DFT results

Compound & Space group & Case & Method & Minimum Nb–P interatomic distance in charge state +2 [angstrom] & Nb displacement from the ideal lattice site, charge state +2 [angstrom] & Minimum Nb–P interatomic distance in charge state +1 [angstrom] & Nb displacement from the ideal lattice site, charge state +1 [angstrom] & Minimum Nb–P interatomic distance in charge state 0 [angstrom] & Nb displacement from the ideal lattice site, charge state 0 [angstrom] \\
\hline
zinc-blende BP & F-43m & Nb on B's site & DD-RSH-CAM & 2.24 & 0.87 & 2.24 & 0.98 & 2.25 & 0.19 \\